{"formula": "beta-silicon nitride", "case": "relaxed from P63", "xc": "PBEsol", "E − E(P63/m) [meV atom⁻¹]": -0.02}